Calculated properties

Task: estimate the HSE06 on r²SCAN+rVV10 geometries result for TiO2:Zr (rutile, 5 Zr_Ti in 8 f.u.) (one quasi-random cell, stress-free, space group Imm2) (remark: not checked against measurements).
Answer: theoretical E_gap 4.15 eV

Task: estimate the rev-vdW-DF2//r²SCAN+rVV10 result for the reaction O-H* + HfCl4 → O-HfCl3* + HCl at a full inhibitor layer of aniline (bound by aniline + OH* → C6H6N* + H2O; 4.3 per nm²), less one molecule per cell, on amorphous InGaZnO4 film surface with an areal OH density of 6.9/nm² (lateral cell area: 1.16 nm²) (remark: not checked against measurements; one patch of a glass that a learned potential made; the slab has a lower form).
Answer: energy of the separated products relative to the separated reactants -0.22 eV

Q: What does PBE0-D3(BJ)//ωB97X-D3(BJ) give for the gas-phase dissociative ionization e⁻ + RhCp(OH2) → RhCp⁺ + H2O + 2 e⁻ (remark: not checked against measurements)?
A: The thermodynamic energy threshold E_thr at 0 K is 7.08 eV.

Task: estimate the optB88-vdW//rev-vdW-DF2 result for Al(CH3)2* + ScCl3* -> Al(CH3)2Cl* + ScCl2* on Al/Sc-terminated Al3Sc (111) (remark: this method puts whole depositions too far uphill).
Answer: reaction energy relative to isolated adsorbed species, without coadsorbate interactions 0.80 eV